DFT results

[r2SCAN meta-GGA] Rh₂SrP₄ [I4/mmm, No. 139]: average volume per atom = 18.4 Å^3/atom
[r2SCAN+rVV10] Rb₂C₁₀Te₃ [P2/m, No. 10]: ρ = 3.66 g/cm^3, energy relative to the most stable decomposition products = 51 meV/atom, E_coh per atom = 5.99 eV per atom, N(E_F) = 0.09 per eV per atom
[r2SCAN meta-GGA] Al₈YLa₇O₂₄ [Pm3̄m, No. 221], (211) slab (remark: may be polar): γ_surf = 1.89 J m⁻²
[r2SCAN meta-GGA] SrCs₂P₂O₆ [R3̄m, No. 166]: heat of formation = -2.63 eV per atom
[r2SCAN meta-GGA] Al₂Pd₂Mg [P4/mbm, No. 127]: heat of formation = -0.74 eV per atom
[DD-RSH-CAM] LiNdS2 [R-3m] (remark: 4f levels left out): offset of the lowest direct gap above the band gap calculated with DD-RSH-CAM = 0.94 eV
[r2SCAN meta-GGA] SrSi(BO3)2 [Ibam]: heat of formation = -2.89 eV per atom
[r2SCAN meta-GGA] VDyO₄ [I4₁/a, No. 88], (001) slab: γ_surf = 0.87 J m⁻²
[a hydrogen-like model (on r2SCAN+rVV10's band mass)] BeGaAlSbAsTe [P3m1], interstitial H (remark: a hydrogen-like estimate): acceptor level above the VBM = 0.04 eV, deepest defect level measured from the nearest band edge = 0.04 eV
[r2SCAN+rVV10] NbSc₂₂GdTe₁₂Se₂₄ [Pm, No. 6], (010) slab: γ_surf = 0.51 J m⁻²
[DFT-LDA] Ra7Ba25O32 [Pm-3m]: ρ = 6.99 g/cm^3, energy relative to the most stable decomposition products = 20 meV/atom
[DD-r2SCANH with spin-orbit coupling] Al₃Ga₅GeO₁₄ [Cm, No. 8]: computed bandgap energy = 6.37 eV
[r2SCAN meta-GGA] Mo3Zn2N [P4132], slab: large (remark: −2.38 eV and −1.79 eV on other faces): E_ads(O) from r2SCAN = -2.51 eV
[r2SCAN meta-GGA] GaLaSrO₄ [Cmcm, No. 63]: computed bandgap energy = 3.82 eV
[r2SCAN meta-GGA] HfKON [P4/nmm, No. 129]: magnetic moment = 0.00 μ_B/atom
[r2SCAN+rVV10] TlInSe2 [R-3m]: heat of formation = -0.65 eV per atom